formula & system & functional & remark & difference in gas-referenced transition-state energy between the covered and clean surfaces (covered − clean) [eV] \\
\hline
reaction Ru(chd)* → Ru(cyclo[CH2CHCHCHCHCH])* + H* on Ru(10-15) precovered with 13.3 O per nm² & 1.35 nm² cell, chd: 1,3-cyclohexadiene & optB88-vdW//rev-vdW-DF2 & the same calculation in rev-vdW-DF2 missed its lab check on clean surfaces' barriers; the barrier may be too high, as the path starts above the reactants' lowest state; the search may have missed a lower arrangement of the layer; the barrier may be too low, as DFT didn't follow the whole path; it binds differently on the clean surface & 1.86 \\
the reaction Mo((CH3)3CN)2(N(CH3)2)2* → Mo((CH3)3CN)2(CH3NCH2)(N(CH3)2)* + H* on Mo(321) precovered with 1.8 (CH3)3CN per nm² & 1.67 nm² cell & r2SCAN+rVV10//rev-vdW-DF2 & the same calculation in rev-vdW-DF2 missed its lab check on clean surfaces' barriers; the clean surface's value is doubtful & 1.12 \\
decomposition of HCOOH* into CHOH* and O* over Ir(111) with MeCp preadsorbed at 1.9 × 10¹⁴ cm⁻² & surface cell area 1.61 nm² & optB88-vdW//rev-vdW-DF2 & the same calculation in rev-vdW-DF2 missed its lab check on clean surfaces' barriers; the clean surface's cell may differ in width & -0.10 \\
elementary step CH$_{3}$CH$_{2}$OH(ad) → CH$_{3}$CHOH(ad) + H(ad) on acac-modified Rh(111) (ligand density 1.9 nm⁻²) & 1.57 nm² cell, acac: acetylacetonate & optB88-vdW//rev-vdW-DF2 & the same calculation in rev-vdW-DF2 missed its lab check on clean surfaces' barriers; the clean surface's cell may differ in width & -0.01 \\